Simulation summary

Within LAK on r2SCAN geometries, an In atom (bonded to 6 O at 2.06 to 2.46 Å) in low-density a-InGaZnO4 model with ρ = 5.53 g·cm⁻³ (pristine structure from quench run 2) (remark: such values missed their lab check, which had only other elements; a learned potential made the glass; the sign means little, as η is near 1) is found to have a quadrupole coupling C_Q of ¹¹⁵In of 228 MHz.